Formula; Symmetry; Method; Modulus of rigidity [GPa]; Modulus of elasticity in tension [GPa]
Sr3Ge2O7; P-1; r²SCAN+rVV10; 22; 58
La2GaN3; C2/c; r²SCAN+rVV10; 67; 173
Co3Ni5; P2/m; r2SCAN; 102; 265
Mn3Ni12As; Im-3m; r2SCAN; 88; 229
RhCd2; P4/mmm; r²SCAN+rVV10; 47; 123
Sr4Hf3TiO12; P-1; r2SCAN; 94; 238
ZrPt2In7; I4/mmm; r2SCAN; 37; 100
Y4SbS2; Cmcm; r²SCAN+rVV10; 42; 109
SrCa15Cu16O32; I4/mmm; r²SCAN+U; 74; 188
Ti2Ga3Al; Cmmm; r2SCAN; 78; 192
In3Se4; C2/m; r²SCAN+rVV10; 17; 44
Li4Fe3Cr3Sb2O16; Cm; r²SCAN+U; 82; 210